Computed values

Crystal, Symmetry, Functional, Remark, Result
Na2CS3, C2/c, r²SCAN + SOC, -, Seebeck coefficient along the most conductive principal axis at 900 K without doping -49 uV/K; thermoelectric power of the undoped crystal along its second-best conducting axis at 900 K -237 uV/K; thermoelectric power of the undoped crystal along its least conducting principal axis at 900 K -854 uV/K
RhYGe2, Immm, r²SCAN + SOC, "The undoped crystal's own electrons and holes change the coefficient by 10 μV/K or more up to 10²¹ per cm³ at 300 K, up to 10²¹ at 600 K and up to 10²¹ at 900 K, and the second set's often at heavier doping and lower temperature too. Those values, of which some even have their sign reversed, hang on the overlap, and on giving electrons and holes the same relaxation time", "thermopower S (undoped, T = 300 K) -3 uV/K; thermopower S (undoped, T = 600 K) -5 uV/K; thermopower S (undoped, T = 900 K) -7 uV/K"
CdHg2SeS2, Cmc2_1, r²SCAN + SOC, "The undoped crystal's own electrons and holes change the coefficient by 10 μV/K or more up to 10¹⁹ per cm³ at 600 K and up to 10²⁰ at 900 K, and the second set's often at heavier doping and lower temperature too. Those values, of which some even have their sign reversed, hang on the gap, and on giving electrons and holes the same relaxation time. r2SCAN usually makes a gap too narrow. HSE06 gives these bands a gap of 0.79 eV", "thermopower S (undoped, T = 300 K) -399 uV/K; thermopower S (undoped, T = 600 K) -195 uV/K; thermopower S (undoped, T = 900 K) -137 uV/K"
SrBa3Ge2, Ibam, r²SCAN + SOC, "The undoped crystal's own electrons and holes change the coefficient by 10 μV/K or more up to 10¹⁹ per cm³ at 300 K, up to 10¹⁹ at 600 K and up to 10²⁰ at 900 K, and the second set's often at heavier doping and lower temperature too. Those values, of which some even have their sign reversed, hang on the gap, and on giving electrons and holes the same relaxation time. r2SCAN usually makes a gap too narrow. HSE06 gives these bands a gap of 0.24 eV", intrinsic Seebeck coefficient along the a axis at room temperature -126 uV/K; intrinsic Seebeck coefficient along the a axis at 600 K -54 uV/K; intrinsic Seebeck coefficient along the a axis at 900 K -14 uV/K; undoped b-axis Seebeck coefficient at room temperature 62 uV/K; undoped b-axis Seebeck coefficient at 600 K 89 uV/K; undoped b-axis Seebeck coefficient at 900 K 50 uV/K
CuSiAsS, R3m, r²SCAN + SOC, "The undoped crystal's own electrons and holes change the coefficient by 10 μV/K or more up to 10¹⁹ per cm³ at 600 K and up to 10²⁰ at 900 K, and the second set's often at heavier doping and lower temperature too. Those values, of which some even have their sign reversed, hang on the gap, and on giving electrons and holes the same relaxation time. r2SCAN usually makes a gap too narrow. HSE06 gives these bands a gap of 0.99 eV", "thermopower S (undoped, T = 300 K) -310 uV/K; thermopower S (undoped, T = 600 K) -196 uV/K; thermopower S (undoped, T = 900 K) -171 uV/K"
TiFe, Pm-3m, HSE06 + SOC, -, "thermopower S (undoped, T = 300 K) 2 uV/K; thermopower S (undoped, T = 600 K) 5 uV/K; thermopower S (undoped, T = 900 K) 10 uV/K"
Hf2TlC, P63/mmc, r²SCAN + SOC, "The undoped crystal's own electrons and holes change the coefficient by 10 μV/K or more up to 10²¹ per cm³ at 300 K, up to 10²¹ at 600 K and up to 10²¹ at 900 K, and the second set's often at heavier doping and lower temperature too. Those values hang on the overlap, and on giving electrons and holes the same relaxation time. r2SCAN can close a real gap. HSE06 gives these bands no gap", "thermopower S (undoped, T = 300 K) 7 uV/K; thermopower S (undoped, T = 600 K) 12 uV/K; thermopower S (undoped, T = 900 K) 16 uV/K"
AlNaGe, P4/nmm, r²SCAN + SOC, "The undoped crystal's own electrons and holes change the coefficient by 10 μV/K or more up to 10²⁰ per cm³ at 300 K, up to 10²¹ at 600 K and up to 10²¹ at 900 K, and the second set's often at heavier doping and lower temperature too. Those values hang on the overlap, and on giving electrons and holes the same relaxation time. r2SCAN can close a real gap. HSE06 gives these bands no gap", intrinsic Seebeck coefficient along the a axis at room temperature 35 uV/K; intrinsic Seebeck coefficient along the a axis at 600 K 51 uV/K; intrinsic Seebeck coefficient along the a axis at 900 K 50 uV/K; intrinsic c-axis thermopower at room temperature 63 uV/K; intrinsic c-axis thermopower at 600 K 86 uV/K; intrinsic c-axis thermopower at 900 K 56 uV/K